Calculations on the (Zn_Al–Zr_Al) defect complex in α-Al2O3 (charge -1, spin 1/2, about C1 symmetry, nucleus: Al with 6 O at 1.78 to 2.01 Å, 3.64 Å from the atom with the most spin) with HSE06 (remark: the isotropic part lacks core polarization) yield a smallest-magnitude principal value of the ²⁷Al hyperfine tensor of 24.0 MHz, an aluminum-27 A-tensor principal value ranked second by magnitude of 24.1 MHz and an aluminum-27 A-tensor principal value with the largest magnitude of 27.7 MHz.